Computed values

[RPBE] Pd diffusion along the (10-12)[1-210] symmetric tilt grain boundary in hcp Ru (remark: the same calculation in r2SCAN missed its lab check): E_m of the substitutional Pd–Ru vacancy pair along [1-210] = 2.41 eV, E_m of the substitutional Pd–Ru vacancy pair along [10-1-1] = 2.78 eV